DFT results

Compound; Method; Minimum adsorbate–surface C–Rh distance [Å]; d_C–C of the adsorbed species [Å]; C–H bond distance in the adsorbate [Å]
CH3C adsorbed on Rh(111); rev-vdW-DF2; 1.98; 1.49; 1.10